At the PBE level, YCo2B2 (I4/mmm, tetragonal) shows a magnetic moment of 0.00 μB/atom.
At the PBE level, Mn2PdPt (P4/mmm, tetragonal) shows a magnetic moment of 0.00 μB/atom.
According to r2SCAN+U, CrAs3O6 (Aem2) has a magnetic moment of 0.00 μB/atom.
At the r2SCAN level, Cs2Mn2PN (P4mm, tetragonal) shows a magnetic moment of 0.00 μB/atom.